DFT results

## Fe₅Hf in F4̄3m, no. 216, neutral Hf antisite on the Fe site (HfFe) (16-fold site), 24 atoms per supercell
r2SCAN meta-GGA results
mean outward relaxation of the nearest neighbours around the defect: 0.028 angstrom
largest displacement of a host atom: 0.072 angstrom

## Cu₂GaGeLa in I4mm, no. 107, neutral Ga antisite on the La site (GaLa), 25 atoms per supercell
r2SCAN meta-GGA results
mean outward relaxation of the nearest neighbours around the defect: -0.005 angstrom
largest displacement of a host atom: 0.123 angstrom

## CaGe₂Rh in C2/m, no. 12, neutral Ge antisite on the Rh site (GeRh), 32 atoms per supercell
r2SCAN meta-GGA results
mean outward relaxation of the nearest neighbours around the defect: 0.159 angstrom
largest displacement of a host atom: 0.289 angstrom

## Ag₁₂CuIn₃ in P4/mmm, no. 123, neutral Ag vacancy defect (VAg) (site 1 of 5), 32 atoms per supercell
r2SCAN meta-GGA results
mean outward relaxation of the nearest neighbours around the defect: -0.107 angstrom
largest displacement of a host atom: 0.168 angstrom

## MoSn₅ in I4/mcm, no. 140, neutral Mo vacancy defect (VMo), 24 atoms per supercell
r2SCAN meta-GGA results
mean outward relaxation of the nearest neighbours around the defect: -0.020 angstrom
largest displacement of a host atom: 0.164 angstrom

## AgMg₃Y₃Zn₂ in P31m, no. 157, neutral Y vacancy defect (VY), 27 atoms per supercell
r2SCAN meta-GGA results
mean outward relaxation of the nearest neighbours around the defect: -0.011 angstrom
largest displacement of a host atom: 0.156 angstrom

## Al₆GaSb₇ in R3m, no. 160, neutral Sb vacancy defect (VSb) (site 7 of 7), 42 atoms per supercell
r2SCAN meta-GGA results
mean outward relaxation of the nearest neighbours around the defect: -0.341 angstrom
largest displacement of a host atom: 0.648 angstrom

## BiP₂Sc₃ in P6₃/mmc, no. 194, neutral Sc antisite on the Bi site (ScBi), 36 atoms per supercell
r2SCAN meta-GGA results
mean outward relaxation of the nearest neighbours around the defect: 0.139 angstrom
largest displacement of a host atom: 0.147 angstrom